Calculated properties

compound, case, method, remark, "base-10 logarithm of the per-site net rate in s⁻¹ at 150 °C, assuming no competing reactions", "base-10 logarithm of the per-site net rate in s⁻¹ at 250 °C, assuming no competing reactions", "base-10 logarithm of the per-site net rate in s⁻¹ at 350 °C, assuming no competing reactions"
amorphous SiO₂ with 4.1 OH per 100 Å² of surface, "reaction O-H* + HfI4 → O-HfI3* + HI at a full inhibitor layer of acetic acid (bound by AcOH + OH* → C2H3O2* + H2O; 3.4 per nm²), less one molecule per cell,, in-plane cell area 1.45 nm², pressure of the gas 10 Pa", transition-state theory on HSE06-D3(BJ)//r²SCAN+rVV10, not checked against measurements; an unconfirmed saddle; one patch of a glass that a learned potential made; the separated products may be too high; the slab has a lower form; with estimated vibrations, 4.0, 3.9, 3.9